At the DFT (r2SCAN) level, Ba2Y2O5 in C2/m (-3% uniaxial strain along [100]) shows an energy relative to the unstrained cell of 5.935 meV/atom and a uniaxial stress, positive in tension of -3.649 GPa.
At the RPA@r2SCAN level, YTiN in P4/nmm shows a formation energy of -1.23 eV/atom.
According to DFT (r2SCAN), Ta6NiPt3 in Amm2 (-0.75% biaxial strain in the (100) plane) has a density of states within about 0.2 eV of the Fermi level of 0.745 states/eV per atom, an energy relative to the unstrained cell of 2.191 meV/atom and a mean in-plane stress, positive in tension of -3.116 GPa.
At the DFT (r2SCAN) level, AsPPbZn in R3m, #160 (remark: without LO-TO splitting) shows a highest zone-center phonon of 282 cm-1.